DFT results

TiIrMgAl in F-43m by BLYP => volume 16 Å³ per atom
ordered CsK₀.₅Rb₀.₅AuP in Pm by DFT (PBEsol) (remark: doubtful) => static permittivity 15
AlRbGeBr₆ in P312 by r2SCAN meta-GGA => density 3.480 g/cm³, mean distance to the nearest neighbour 2.653 Å, lattice constant a 6.944 Å, lattice constant c 7.593 Å, mean distance from the Al site to its 6 nearest neighbours 2.518 Å
Pd₂TiO₆ in P3̄1m by r2SCAN meta-GGA => lowest optical phonon at the zone centre (negative if imaginary) 198.0 cm⁻¹
Ba2Mg2SeS3 in Pmm2 by PET-MAD-S 1.6 (machine-learned potential) => shear modulus (Hill average) 26.66 GPa, Young's modulus (Hill average) 67.88 GPa, highest zone-centre vibration of the computed cell 339.8 cm⁻¹, energy of mixing from BaMgS2 and BaMgSe2 in the Pmmn structure -10.84 meV/atom, Poisson's ratio (Hill average) 0.273, longitudinal speed of sound in a polycrystal 4.659 km/s
ordered Ga₀.₅Al₀.₅As₀.₇₅Sb₀.₂₅ in C2, -3% equibiaxial strain in (001) by rev-vdW-DF2 => energy relative to the unstrained cell 16.64 meV/atom, mean in-plane stress, positive in tension -3.678 GPa
In₂Al₃AsBi₄ in R3m, in the In₂Al₃AsSb₄ lattice by HSE06 hybrid DFT => calculated band gap 0.0 eV
Co₄Cr in I4/m by PET-OMat-S (machine-learned potential) => bulk modulus 129 GPa
ordered Rb₀.₈K₀.₂H in R3̄m, -1% equibiaxial strain in (0001) by r2SCAN meta-GGA => lowest optical phonon at the zone centre (negative if imaginary) 34.28 cm⁻¹, mean electronic relative permittivity 2.643, long-wavelength refractive index (mean over directions) 1.626, birefringence (extraordinary less ordinary index) 0.002
Cr₃V₂ in I4/mmm by r2SCAN meta-GGA (remark: without LO-TO splitting) => top optical phonon 345 cm⁻¹
Cd4SSeTe2 in Cm by SevenNet-0 (machine-learned potential) (remark: without LO-TO splitting) => top optical phonon 233 cm⁻¹
W₆GeSi₂ in P6̄2m by DFT-LDA => energy of formation 0.0 eV per atom
VTlCs₂Se₄ in I4̄2m, uniaxial strain ε = -1.5% along [110] by DFT (PBEsol) => volume 34 Å³ per atom
ordered GeSe₀.₅S₀.₅ in Pmc2₁ by rVV10 => highest zone-centre vibration of the computed cell 282.1 cm⁻¹, energy of mixing from GeSe and GeS in the Pnma structure 6.856 meV/atom
ordered Ge₀.₁₂₅Si₀.₈₇₅C in P4̄m2 by DD-RSH-CAM => calculated smallest direct gap 2.479 eV
ZnPtNbLi in F4̄3m by evGW0@PBEsol => calculated band gap 0.9 eV